First-principles data

Compound; System; Method; Remark; Nuclear quadrupole coupling constant C_Q of ⁷¹Ga [MHz]
a-InGaZnO4 (low density, 5.24 g/cc); "Ga atom (bonded to 4 O; 3.12 Å from the defect) at an O vacancy (charge +2; the missing O was bonded to 2 In and 1 Zn; nearest metals In at 2.0 Å, In at 2.1 Å, Zn at 2.3 Å, Ga at 3.1 Å and Zn at 3.2 Å)"; HSE06 on r2SCAN geometries; "such values missed their lab check; a learned potential made the glass; includes a lasting rearrangement of the glass"; 28.3